Simulation summary

When Cs2Li2BrCl3 (P-4m2) is calculated with PBE (remark: doubtful: the cell and its end members may not have kept one structure), the energy of mixing from CsLiBr2 and CsLiCl2 in the P4/nmm structure is 8.036 meV/atom.